DFT results

We ran DFT (r2SCAN) on Hf₂TiCrN₄ in I4̄m2, no. 119 and found that its lattice constant a is 4.411 Å and its c-axis lattice parameter is 8.738 Å.
When a (110)-oriented Y₅RhPd₄ surface in P4/mmm, no. 123 (7.3 Å film) is calculated with PET-OMat-S (machine-learned potential), the surface energy σ is 0.96 J m-2.
We ran hybrid DFT (HSE06) on AgTeSe₄ in P2/c, no. 13 and found that its theoretical bandgap is 0.00 eV.
When a neutral Al vacancy defect (VAl) (site 3 of 4) in In₂Al₄N₃P₃ in P3m1, no. 156 (48-atom cell, from the pure elements) is calculated with hybrid DFT (HSE06) (remark: doubtful: it includes the strain energy of another functional's geometry), the defect formation energy is 5.65 eV.
When Si replacing P (SiP) in FePS in P2₁/c, no. 14 (25% Si) is calculated with N12-SX, the theoretical widest DOS gap near the Fermi level E_F is 0.524 eV, the theoretical energy gap between occupied and unoccupied states is 0.524 eV, the total spin magnetic moment of the cell is 1 μB and the maximum local spin moment is 1.207 μB. Measurements on undoped FePS (arsenopyrite type, P21/c) find a band gap of 0.25 eV (ceramic, thermal gap, from resistivity above 500 K, resistivity vs temperature).
We ran DFT-PBEsol on neutral antisite Ti on the Ag sublattice (TiAg) (site 1 of 2) in TiAu₁₂Ag₃ in P4/mmm, no. 123 (32-atom cell, from the pure elements) and found that its defect formation energy is -0.59 eV.
We ran hybrid DFT (HSE06) on HfTi2Mo9 in Immm and found that its average volume per atom is 15.8 Å3/atom.
We ran BEEF-vdW on Sr₂Au₄InSn₃ in P4̄m2, no. 115 and found that its average DOS within approximately ±0.4 eV of the Fermi level is 0.405 states/eV per atom.
When Ba replacing Rb (BaRb) in RbGaPH in P3m1, no. 156 (1 in 9) is calculated with DFT (r2SCAN), the substitutional energy is 0.14 eV.
When a (112̄0)-oriented CoAu₂AgIn surface in P3m1, no. 156 (8.7 Å film) is calculated with DFT (r2SCAN) (remark: doubtful: the cells may differ in a second way, such as a distortion that only some of them made, so their differences needn't come from the stated change), the surface energy σ is 0.91 J m-2.
When a neutral Zr vacancy defect (VZr) in ZrTa₂ in Fd3̄m, no. 227 (24-atom cell, Ta-rich) is calculated with N12 (remark: doubtful: it includes the strain energy of another functional's geometry), the defect formation energy is 5.14 eV.
We ran DFT (LDA) on a (001)-oriented HfFeGe surface in P4/nmm, no. 129 (6.2 Å film) and found that its ionization energy is 3.65 eV.
When a (100)-oriented GeSiC surface in I4̄m2, no. 119 (6.6 Å film) is calculated with r2SCAN+D3(BJ) (remark: doubtful), the work function Φ is 4.52 eV.
We ran DFT-PBEsol on a neutral Bi vacancy defect (VBi) (8-fold site) in Ba₅Bi₂O₂ in P4/mmm, no. 123 (36-atom cell) (remark: doubtful: the moment doesn't fit the electron count, so bands are partly filled on this k-mesh) and found that its theoretical energy gap between occupied and unoccupied states is 0.000 eV.
We ran SevenNet-l3i5+D3(BJ) (machine-learned potential) on Pt replacing Ag (PtAg) in CsRb₂Ag₃Bi₂ in R3̄m, no. 166 (1 in 12) and found that its substitutional energy is 0.17 eV.
We ran DFT (r2SCAN) on Pt₂Ag₃ in R3̄m, no. 166 and found that its average DOS within approximately ±0.4 eV of the Fermi level is 0.375 states/eV per atom.
We ran DFT-PBEsol on Pb replacing In (PbIn) in SrLa₂InN in P2/m, no. 10 (1 in 6) and found that its substitutional energy is -0.70 eV.
We ran optB88-vdW on W substituting for V in HfVGa in Imma (1 in 12) and found that its average DOS within approximately ±0.4 eV of the Fermi level is 0.893 states/eV per atom.
When Ru replacing Co (RuCo) (site 1 of 4) in Co₄Si₅ in P2₁/m, no. 11 (1 in 16) is calculated with DFT (r2SCAN), the substitutional energy is 0.17 eV.
We ran DFT (LDA) on Cd substituting for Pd in PdTe2 in P-3m1 (16.7% Cd) and found that its average DOS within approximately ±0.4 eV of the Fermi level is 0.509 states/eV per atom.
We ran PET-MAD-S 1.6 (machine-learned potential) on Ca₃Zn₃Cd in Imm2, no. 44 and found that its average volume per atom is 25.0 Å3/atom.
When a neutral Al vacancy defect (VAl) (site 1 of 3) in Ga₃Al₃PAs₅ in P1, no. 1 (24-atom cell, from the pure elements) is calculated with DFT-PBEsol, the defect formation energy is 4.00 eV.
When Sb substituting for Ge in Ta6AlGe in Pm-3 (1 in 4) is calculated with r2SCAN+SOC, the average DOS within approximately ±0.4 eV of the Fermi level is 0.982 states/eV per atom.
We ran RS-DDH on Na replacing Sr (NaSr) in SrPdBi₂O₆ in R3, no. 146 (1 in 4) and found that its theoretical energy gap between occupied and unoccupied states is 1.095 eV, its total spin magnetic moment of the cell is 1 μB and its maximum local spin moment is 0.160 μB.
When a (101)-oriented Sc₅Si₃ surface in I4/mcm, no. 140 (11.9 Å film) is calculated with optPBE-vdW, the theoretical bandgap is 0.00 eV. Measurements on bulk Sc5Si3 (P63/mcm) find a band gap of 0 eV (metallic, no gap).
When the (100) surface of In4GaP5 in I-4m2 (8.2 Å film) is calculated with vdW-DF2, the theoretical bandgap is 1.07 eV. Experiment gives bulk Ga0.2In0.8P (alloy, F-43m) a band gap of 1.54 eV (single crystal, 300 K, direct, absorption).
When Pd6Al5 in Immm is calculated with MEAM (force field), the average volume per atom is 14.0 Å3/atom.
When a (110)-oriented film of dimanganese arsenide (about 8 Å thick) is calculated with optPBE-vdW (remark: doubtful), the theoretical bandgap is 0.00 eV.
When neutral interstitial In (Inᵢ) in ordered InSe₀.₇₅S₀.₂₅ in Pm, no. 6 (32-atom cell, from the pure elements) is calculated with PET-OMat-S+D3(BJ) (machine-learned potential), the defect formation energy is 1.31 eV.
When CdZnGe₂O₆ in C2/c, no. 15 is calculated with DFT (r2SCAN), the harmonic mean of the directional hole effective masses is 2.753 m0.
We ran HISS on Zr replacing Ta (ZrTa) in TaAu₅ in Amm2, no. 38 (1 in 6) and found that its average DOS within approximately ±0.4 eV of the Fermi level is 0.379 states/eV per atom.
We ran DFT (r2SCAN) on Ir substituting for Mo (site 1 of 2) in beta′-MoO3 in P21/c (1 in 8) (remark: doubtful) and found that its substitutional energy is 6.72 eV.